{"compound": "LaBiO2I2", "space_group": "P4mm", "method": "DD-r²SCANH with spin-orbit coupling", "DD-r²SCANH Eg(min. direct) − Eg(fundamental) [eV]": 0.22}
{"compound": "O7 Sm2 V2", "space_group": "Fd3̄m, cubic", "method": "r²SCAN+U", "bulk elastic modulus [GPa]": 208}
{"compound": "C3 Hf2 Nb2", "space_group": "R3̄m, rhombohedral", "system": "(101̄7) slab", "method": "r2SCAN", "surface energy per unit area [J/m^2]": 2.1}
{"compound": "In2 S8 Zn5", "space_group": "P2, monoclinic", "system": "temperature: 300", "method": "Boltzmann equation in the hybrid HSE06", "average lattice thermal conductivity at room temperature (HSE06) [W/mK]": 9.51, "lattice thermal conductivity along the least conductive direction at room temperature (BTE, HSE06) [W/mK]": 8.03, "ratio of κL along the most conductive direction to that along the least conductive at room temperature (Boltzmann transport, HSE06)": 1.33, "avg. phonon linewidth/frequency (300 K, BTE, HSE06) [%]": 1.58, "relative weight of the Wigner coherence term in κ_lat at room temperature (BTE with the HSE06 hybrid functional) [%]": 1.32}
{"compound": "ilmenite-type ZnGeO₃", "space_group": "R3̄, rhombohedral", "method": "G0W0@r²SCAN (with r²SCAN's spin-orbit coupling added)", "theoretical ΔEg (direct minus fundamental, SOC-corrected G0W0) [eV]": 0.22}
{"compound": "Be1 O2 Zn1", "space_group": "I4̄2d, tetragonal", "method": "a thermal average over PBEsol's bands (fitted to HSE06's, with spin-orbit coupling)", "conductivity effective mass of holes from the HSE06 band structure [mₑ]": 1.836}
{"compound": "rock-salt ScAs", "space_group": "Fm-3m", "method": "r2SCAN", "r2SCAN resistivity of a square wire of width 8 nm at room temperature, including any spin-orbit correction [μΩ cm]": 69.1, "Drude relaxation time at room temperature (r2SCAN, with any spin-orbit correction) [fs]": 39.6, "phonon-limited resistivity at 77 K from the Ziman formula (r2SCAN, including any spin-orbit correction) [μΩ cm]": 1.77, "ωp (r2SCAN + SOC correction, if any) [eV]": 2.59, "temperature coefficient of the phonon-limited resistivity at room temperature (r2SCAN, with any spin-orbit correction) [% per K]": 0.391, "ρ_max/ρ_min over directions (r2SCAN, SOC-corrected where applicable)": 1.00}
{"compound": "Cd2 In1 Pd5", "space_group": "I4/mmm, tetragonal", "method": "PBEsol", "ρph(300 K) along the most conductive axis [μΩ cm]": 5.33, "maximum-to-minimum directional resistivity ratio": 1.38, "Ziman resistivity ρe-ph at T = 77 K [μΩ cm]": 1.23, "temperature coefficient of resistivity (TCR) due to electron-phonon scattering at room temperature [% per K]": 0.350, "Drude relaxation time at room temperature [fs]": 27.4, "ħω_p (PBEsol) [eV]": 5.23}
{"compound": "MnFeGa2", "space_group": "P4/mmm", "system": "(110) surface", "method": "r2SCAN", "surface energy per unit area [J/m^2]": 1.6}
{"compound": "In1 S3 Si1", "space_group": "R3̄, rhombohedral", "method": "r²SCAN+rVV10", "volumetric mass density [g/cm3]": 3.65, "decomposition energy ΔEd (compound minus competing phases) [meV per atom]": -4, "cohesive energy per atom [eV per atom]": 4.08}
{"compound": "Ba1 Bi1 Pt2 Sn1", "space_group": "P2₁/m, monoclinic", "system": "(0 1 3) slab", "method": "r2SCAN", "surface energy per unit area [J/m^2]": 0.7}
{"compound": "O5 Ra1 Si2", "space_group": "C2/c, monoclinic", "method": "G0W0 with spin-orbit coupling", "theoretical Eg [eV]": 7.6}